How well do first-principles methods describe Ti2FeRh5B2 (P4/mbm)?

Lattice constant a
- calculated, r²SCAN: 9.093 Å
- calculated, PBE: 9.056 Å
- expt.: 9.083 Å (298 K)

Lattice constant c
- calculated, r²SCAN: 3.03 Å
- calculated, PBE: 3.101 Å
- expt.: 3.013 Å (298 K)

Net moment
- calculated, PBE: 0.377 μB/atom
- calculated, r²SCAN: 0.374 μB/atom
- expt.: 0.23 μB (saturation moment per atom, 5 K, at 7 T)